Calculated properties

crystal & case & functional & remark & ΔGr at 1 bar and 100 °C [kJ/mol] & ΔGr at 1 bar and 200 °C [kJ/mol] & ΔGr at 1 bar and 300 °C [kJ/mol] & ΔGr at 1 bar and 400 °C [kJ/mol] \\
\hline
gas-phase reaction Hf(CH3O)3Cp + B(OH)(OSiH3)2 → Hf(OB(OSiH3)2)(CH3O)3 + CpH & second reactant: a molecular model of boron's hydroxyl; surface modeled: silica & ωB97M-V//ωB97X-D3(BJ) & not checked against measurements & -5.0 & -5.0 & -4.9 & -4.5 \\